Calculated properties

[v2-sregTM] VPt3Se4Te4 (P3m1, #156), moments aligned ferromagnetically: net spin moment = 0.1 μ_B/atom